Computed values

| compound | symmetry | method | result |
|---|---|---|---|
| NaLi2SbBr6 | R3 | r2SCAN+rVV10 | density of states effective mass for electrons 1.6 m0; effective conduction band density of states (300 K) 5.2e+19 cm⁻³; energy difference between the first and second conduction bands 0.17 eV; valence-band hole effective mass 2.9 m0; hole density-of-states effective mass 8.0 m0; effective density of states for holes at room temperature 5.7e+20 cm⁻³ |
| calcium magnesium germanide (CaMgGe) | Pnma, orthorhombic | DFT-HSE06 | calculated Eg^dir 0.39 eV; calculated band-gap energy (incl. SOC) 0.27 eV; calculated minimum direct band gap with spin-orbit coupling 0.37 eV |
| CsAlSiO4 | Pna21, orthorhombic | DFT-r2SCAN | K/G 1.78; longitudinal wave velocity 4.99 km s⁻¹; transverse speed of sound 2.82 km s⁻¹; average sound velocity 3.14 km s⁻¹; θD 368 K; minimal lattice thermal conductivity (k_min) 0.92 W/m-K |
| lanthanum yttrium sulfide (LaY2S3) | P-3m1, trigonal | DFT-r2SCAN | reflectance at 450 nm 29 %; reflectance at 550 nm 59 %; reflectance at 633 nm 77 %; reflectance at 650 nm 80 % |
| Zr2Co2Al intermetallic | Cmmm, orthorhombic | DFT-r2SCAN | Vzz at the Zr nucleus 2.19 ×10²¹ V/m²; EFG asymmetry parameter η at the Zr site 0.74; modulus of the zirconium nuclear quadrupole coupling e²Qq/h 9.33 MHz; Zr NQR frequency ν_NQR (highest line) 2.58 MHz; Vzz at the Co nucleus 6.92 ×10²¹ V/m²; EFG asymmetry parameter η at the Co site 0.65 |
| C6H4F8N2P4 | P-1, triclinic | r2SCAN+rVV10 | average electron effective mass 2.50 m0 |
| hafnium nickel antimonide (HfNi15Sb4) | P4/mmm, tetragonal | DFT-r2SCAN | DOS at the Fermi level 0.76 per eV per atom |
| omega-phase Ti | - | DFT-r2SCAN | Ti 3d orbital occupancy per atom 3.0; mean energy of the filled titanium 3d states measured from the Fermi level -1.37 eV |
| TaCrGa intermetallic | Imma, orthorhombic | DFT-r2SCAN | maximum sphere-projected spin moment 2.24 Bohr magnetons; total energy of the lowest non-AM ordering minus that of the lowest AM ordering -115 meV per magnetic atom |
| B2 MgAg | - | DFT-r2SCAN | PDOS(EF) of silver 4d orbitals per eV per atom of Ag 0.025 |
| Ba3AuZn3 intermetallic | C2/m, monoclinic | DFT-r2SCAN | Fermi-level DOS including spin-orbit effects 0.74 per eV per atom |
| lead sulfide (Pb6S5) | C2/m, monoclinic | r2SCAN+rVV10 | single-crystal elastic constant C11 76.8 GPa; single-crystal elastic constant C12 23.9 GPa; single-crystal elastic constant C13 41.6 GPa; single-crystal elastic constant C22 75.4 GPa; single-crystal elastic constant C23 42.3 GPa; single-crystal elastic constant C33 64.4 GPa |